Computed values

CaLa₂ZrO₆(010) slab [#14], thickness t = 6.0 Å
functional: PBEsol
electron affinity: 1.9 eV

CdGa₅Al₅O₁₆ [#8], Zn at the Ga position (Zn_Ga) (site 3 of 4), sublattice concentration 1/5
functional: r2SCAN+D3(BJ)
substitution energy: 3.0 eV

SmTl₃(111) slab [#221], thickness t = 5.5 Å
functional: PBEsol
net magnetic moment: 1.5 μB/atom

Ta₄Nb₃N₇ [#187]
functional: optB88-vdW
calculated gap between filled and empty levels: 0.000 eV

Ba₂HgO₂Br₂(010) slab [#12], thickness t = 6.4 Å
functional: HSE06
calculated band gap: 4.1 eV

CoAg₃Cu₂ [#12]
functional: vdW-DF-C09
calculated band gap: 0.0 eV

LaVN₂ [#144]
functional: r²SCAN
lattice constant a: 5.577 Å
lattice constant c: 6.632 Å

Na₃AuO₂(100) slab [#136], thickness t = 4.8 Å
functional: PBEsol
electron affinity: 1.7 eV